tetragonal Sc2As(0 0 1) slab (P4/nmm), thickness t = 14.8 Å by HSE06 hybrid DFT -> calculated VBM–CBM gap 0.00 eV
cubic CaYAuGe(1 1 0) slab (F-43m), thickness t = 7.5 Å by r²SCAN+SOC -> γ_surf 0.84 J/m2